| Crystal | Symmetry | Theory | Result |
|---|---|---|---|
| strontium gallium tin arsenide (Sr2GaSnAs) | P21/m | r2SCAN+rVV10 | interband onset 0.67 eV; sunlight absorbed by an opaque piece 60 %; daylight through a 10 nm film 37 %; width of hyperbolic range 0.00 eV; mean interband ε2 from 800 to 2500 nm 9.3 |
| K2Ag2TeSe4 | C2/m | r2SCAN+rVV10 | interband onset 1.04 eV; sunlight absorbed by an opaque piece 62 %; daylight through a 10 nm film 27 %; width of hyperbolic range 0.00 eV; mean interband ε2 from 800 to 2500 nm 1.4 |
| iridium germanide (Ir3Ge7) | Im-3m | r2SCAN meta-GGA | interband onset 0.44 eV; sunlight absorbed by an opaque piece 49 %; daylight through a 10 nm film 21 %; mean interband ε2 from 800 to 2500 nm 13 |
| protactinium plutonium selenide (PaPuSe4) | P4/mmm | r2SCAN+rVV10 | interband onset 0.33 eV; sunlight absorbed by an opaque piece 65 %; daylight through a 10 nm film 37 %; width of hyperbolic range 0.00 eV; mean interband ε2 from 800 to 2500 nm 4.6 |
| silver scandium telluride (AgScTe3) | P21/m | r2SCAN+rVV10 | interband onset 0.52 eV; sunlight absorbed by an opaque piece 61 %; daylight through a 10 nm film 30 %; width of hyperbolic range 0.00 eV; mean interband ε2 from 800 to 2500 nm 5.2 |
| barium silver arsenide (BaAgAs) | P-6m2 | r2SCAN+rVV10 | interband onset 0.72 eV; sunlight absorbed by an opaque piece 61 %; daylight through a 10 nm film 23 %; width of hyperbolic range 0.00 eV; mean interband ε2 from 800 to 2500 nm 2.5 |
| lanthanum tungsten nitride (LaWN3) | P4mm | r2SCAN meta-GGA | interband onset 0.34 eV; sunlight absorbed by an opaque piece 69 %; daylight through a 10 nm film 60 %; width of hyperbolic range 0.00 eV; mean interband ε2 from 800 to 2500 nm 4.2 |
| La4As2N2Se | C2/m | r2SCAN+rVV10 | interband onset 0.59 eV; sunlight absorbed by an opaque piece 72 %; daylight through a 10 nm film 59 %; width of hyperbolic range 0.00 eV; mean interband ε2 from 800 to 2500 nm 1.6 |
| Li4Yb(BO3)2 | Pnnm | r2SCAN meta-GGA | interband onset 1.16 eV; sunlight absorbed by an opaque piece 91 %; daylight through a 10 nm film 88 %; width of hyperbolic range 0.00 eV; mean interband ε2 from 800 to 2500 nm 0.62 |
| LiB15 | Imma | r2SCAN meta-GGA | interband onset 1.72 eV; sunlight absorbed by an opaque piece 72 %; daylight through a 10 nm film 63 %; width of hyperbolic range 0.00 eV; mean interband ε2 from 800 to 2500 nm 0.25 |
| Bi2Ge3S6 | R3m | r2SCAN+rVV10 | interband onset 0.37 eV; sunlight absorbed by an opaque piece 56 %; daylight through a 10 nm film 25 %; width of hyperbolic range 0.00 eV; mean interband ε2 from 800 to 2500 nm 9.4 |
| BaAl2Sb2 | R-3m | r2SCAN+rVV10 | interband onset 1.12 eV; sunlight absorbed by an opaque piece 61 %; daylight through a 10 nm film 33 %; width of hyperbolic range 0.00 eV; mean interband ε2 from 800 to 2500 nm 1.5 |
| francium lead antimonide (FrPbSb) | C2/m | r2SCAN+rVV10 | interband onset 0.66 eV; sunlight absorbed by an opaque piece 65 %; daylight through a 10 nm film 38 %; width of hyperbolic range 0.00 eV; mean interband ε2 from 800 to 2500 nm 3.5 |
| sodium silver germanide (Na3AgGe) | Cmcm | r2SCAN meta-GGA | interband onset 0.44 eV; plasmonic quality −ε1/ε2 at 633 nm 0.14; sunlight absorbed by an opaque piece 51 %; daylight through a 10 nm film 28 %; width of hyperbolic range 0.06 eV; mean interband ε2 from 800 to 2500 nm 11 |
| barium platinum arsenide (BaPtAs2) | Cm | r2SCAN+rVV10 | interband onset 0.85 eV; sunlight absorbed by an opaque piece 57 %; daylight through a 10 nm film 30 %; width of hyperbolic range 0.00 eV; mean interband ε2 from 800 to 2500 nm 7.6 |
| Cs2Hg2SnI4 | I4/mmm | r2SCAN+rVV10 | interband onset 0.61 eV; sunlight absorbed by an opaque piece 70 %; daylight through a 10 nm film 70 %; width of hyperbolic range 0.46 eV; mean interband ε2 from 800 to 2500 nm 7.9 |
| RhSbSe | Pmn21 | r2SCAN meta-GGA | interband onset 0.94 eV; sunlight absorbed by an opaque piece 53 %; daylight through a 10 nm film 20 %; width of hyperbolic range 0.00 eV; mean interband ε2 from 800 to 2500 nm 2.8 |